Computed values

bare (110)-oriented molybdenum surface, surface Mo atom (bonded to H and 10 Mo, and to 2 C of the adsorbate; 0.1 Å above the adsorbate-free surface's top heavy atom) beside intact adsorbed acetylacetone (enol), coverage 0.89 per nm² by PBEsol ΔSCF on r2SCAN+rVV10 geometries (remark: its lab check passed, but had no case like this) → Mo 3d5/2 core-level binding energy (CLBE, Fermi-level reference, aligned to one measured peak) 227.79 eV, binding energy offset of the molybdenum 3d5/2 photoemission peak from the substrate's own peak -0.11 eV